GaAl2N2As in I4mm, No. 107 / LAK / average DOS within approximately ±0.2 eV of the Fermi level: 0.176 states/eV per atom
CdLaCa in I4mm, No. 107 / vdW-DF-cx / average DOS within approximately ±0.2 eV of the Fermi level: 0.889 states/eV per atom / mean Fermi speed: 3.304 10⁵ m/s / Voigt–Reuss–Hill shear modulus: 19.44 GPa / modulus of elasticity (Hill average): 49.35 GPa / elastic constant C11: 55.68 GPa / elastic constant C12: 17.07 GPa
Hf3SSeTe4 in P3m1, No. 156 / DFT (LDA) / average DOS within approximately ±0.2 eV of the Fermi level: 0.223 states/eV per atom
Ba6MgAg in I4/mmm / HSE03 / average DOS within approximately ±0.2 eV of the Fermi level: 1.239 states/eV per atom / Voigt–Reuss–Hill shear modulus: 7.71 GPa / modulus of elasticity (Hill average): 18.76 GPa / elastic constant C11: 19.51 GPa / elastic constant C12: 7.74 GPa / elastic constant C13: 6.80 GPa